With evGW0@r2SCAN, we obtain for Bi3SbSe2Te4 in Pm (-2% biaxial strain in the (010) plane) a theoretical lowest direct band-gap energy E_dir of 0.329 eV. With GW (G0W0 from HSE06), we obtain for Al3B3N3SbP2 in P31m a theoretical lowest direct band-gap energy E_dir of 1.782 eV and an optical transition energy (median) of 6.948 eV. Calculations on AsS in C2/c with r2SCAN0 yield a theoretical lowest direct band-gap energy E_dir of 3.120 eV. Calculations on CS2 in Pnma with HSE06+D3(BJ) yield a theoretical lowest direct band-gap energy E_dir of 3.974 eV and a harmonic mean of the directional hole effective masses of 1.516 m0. With HSE06, we obtain for PtS2O8 in C2/m a theoretical lowest direct band-gap energy E_dir of 3.719 eV and an optical transition energy (median) of 10.09 eV. Calculations on KS3 in C2 with HSE06 yield a theoretical lowest direct band-gap energy E_dir of 2.739 eV and a harmonic mean of the directional hole effective masses of 1.743 m0. With HSE06, we obtain for Zn4AlGaO7 in P6_3/mmc (-3% biaxial strain in the (0001) plane) a theoretical lowest direct band-gap energy E_dir of 2.896 eV. Calculations on TlF in Pbcm with M05-2X yield a theoretical lowest direct band-gap energy E_dir of 6.335 eV. Calculations on Sr2AlNbO6 in Fm-3m (-3% biaxial strain in the (001) plane) with r²SCAN yield a theoretical lowest direct band-gap energy E_dir of 3.393 eV. With evGW0@PBEsol, we obtain for ordered BCl1.5I1.5 in P-6 (at 1 GPa) a theoretical lowest direct band-gap energy E_dir of 4.950 eV. With HSE06, we obtain for Ag3LaGa2O6 in C2/m (+2% uniaxial strain along [100]) a theoretical lowest direct band-gap energy E_dir of 2.222 eV, a harmonic mean of the directional hole effective masses of 1.219 m0, a strain energy per atom of 2.545 meV atom⁻¹ and a uniaxial tensile stress (negative in compression) of 2.891 GPa. With HSE06, we obtain for NaSrHgBi in F-43m (-4.5% biaxial strain in the (001) plane) a theoretical lowest direct band-gap energy E_dir of 0.487 eV, a harmonic mean of the directional hole effective masses of 0.144 m0, a strain energy per atom of 26.24 meV atom⁻¹ and a mean in-plane stress σ∥ (positive = tensile) of -3.056 GPa. Calculations on ZrRuFeSn in F-43m with HSE06 yield a theoretical lowest direct band-gap energy E_dir of 1.305 eV. With PBE0, we obtain for GeSe2 in P2_1/c (on the lattice of SiSe2) a theoretical lowest direct band-gap energy E_dir of 3.308 eV. Calculations on Rb2TlPO4 in Imm2 with HSE06 yield a theoretical lowest direct band-gap energy E_dir of 5.154 eV and an optical transition energy (median) of 11.58 eV. With QSGW, we obtain for CsBe4As3 in P4/mmm a theoretical lowest direct band-gap energy E_dir of 1.601 eV.